formula  symmetry  functional  result
Mn2SrO4  #88  r2SCAN+U+rVV10  decomposition energy ΔE_d (compound minus competing phases) 29 meV per atom
Ni2MgSi2  #139  DFT-r2SCAN  volume per atom 13.8 A^3/atom
TiCuCl6  #2  r2SCAN+U+rVV10  saturation magnetisation μ_0M_s 0.00 T; energy gain of the FM state over the most stable alternative spin configuration -70 meV per magnetic atom
Pb2Tl3Pd3Cs2  #166  DFT-r2SCAN  volumetric mass density 8.60 g cm⁻³; decomposition energy ΔE_d (compound minus competing phases) 42 meV per atom; E_coh per atom 2.81 eV atom⁻¹; electronic DOS g(E_F) 0.62 per eV per atom